At the r2SCAN+D4 level, AlGa5As2Sb4 (Cm) shows a calculated widest band gap in the vicinity of the Fermi level of 0.210 eV and a calculated highest occupied to lowest unoccupied eigenvalue gap of 0.210 eV.

At the HSE level, a neutral Sc antisite on the Br site in a sheet of ScOBr (24-atom simulation cell) shows a calculated widest band gap in the vicinity of the Fermi level of 2.655 eV, a total spin moment per cell of 2 μB and a largest atomic spin magnetic moment of 0.837 μB.

According to HSE, In4Ga4P7As (Cm) has a calculated widest band gap in the vicinity of the Fermi level of 1.390 eV and a calculated highest occupied to lowest unoccupied eigenvalue gap of 1.390 eV.

At the DFT-LDA level, a neutral native Si interstitial in ordered Mg2Sn0.5Si0.5O4 (C2/m) (28-atom simulation cell) (remark: doubtful) shows a calculated widest band gap in the vicinity of the Fermi level of 1.515 eV.